Q: What does DFT-PBEsol give for CdZn4SSe4 (space group I-4m2) (remark: doubtful)?
A: The mean electronic relative permittivity is 7.291 and the long-wavelength refractive index (mean over directions) is 2.700.

Task: estimate the DFT-r2SCAN result for ordered PbGe0.5Si0.5Se4 (space group C2/m, #12) (remark: without LO-TO splitting).
Answer: highest zone-center phonon frequency 341 cm⁻¹

Q: What does DFT-r2SCAN give for In3Ga3Sb5P (space group Cm)?
A: The formation energy is -0.21 eV per atom.

Q: What does mBEEF give for K2ScBiTe4 (space group P2/m)?
A: The hole mass (harmonic mean over directions) is 0.683 m_e.